nonpolar layered hexagonal AlN with its layers held flat and titanium substituting for 8.33% of the cations and carbon for 8.33% of the anions, fully relaxed, single Al₄₄Ti₄C₄N₄₄ SQS by r2SCAN+rVV10 -> effective coordination number of carbon 4.9, average bond length of C 1.983 Å